Calculated properties

Compound, Case, Theory, Remark, Shortest bond length Hf-O [Å], Longest bond length Hf-O [Å], Bond length Hf-F (to the adsorbate) [Å]
F-terminated amorphous HfO2 (6.7 F nm⁻²), "surface Hf atom (bonded to 5 O, and to F of the adsorbate; 4.0 Å below the adsorbate-free surface's top heavy atom) beside reacted XeF2 (split into Xe (with no bond to the surface) and 2 × F (on Hf)), 0.84 nm⁻² coverage", r2SCAN+rVV10, "one small patch, and a learned potential made the glass; the surface is metastable, as it has a lower form; other products may be lower", 1.97, 2.17, 2.08